Simulation summary

| Compound | Symmetry | System | Theory | Remark | Result | measured |
|---|---|---|---|---|---|---|
| Ge₃C₂ | I4̄m2, no. 119 | - | GFN1-xTB (tight binding) | - | density of states within about 0.4 eV of the Fermi level 0.036 states/eV per atom | - |
| intermetallic Mn₃Co₅Ni₂(110) | P4/mmm, no. 123 | thickness t = 3.4 Å | PBEsol+DMFT | not the ground state | largest lasting moment of a d shell in the paramagnet 3.808 μB; largest instantaneous moment of a d shell 3.904 μB | - |
| NiAs-type baria(101̄0) | - | thickness t = 6.5 Å | DFT-r2SCAN | - | electron affinity 0.60 eV | BaO (Fm-3m): electron affinity 1 eV |
| AuAsTe(100) | C2/m, no. 12 | thickness t = 11.9 Å | DFT-PBEsol | - | surface energy 0.28 J/m² | - |